DFT results

| Compound | Symmetry | Case | Theory | Maximum isomer shift difference Δδ between ¹¹⁹Sn sites [mm/s] | Quadrupolar splitting (QS) of tin-119 [mm/s] |
|---|---|---|---|---|---|
| Sn₄Pd₃ | C2/m, No. 12 | element: Sn | r²SCAN | 0.04 | 1.12 |
| SnAgEr | P6₃mc, No. 186 | element: Sn | r²SCAN+rVV10 | 0.00 | 0.48 |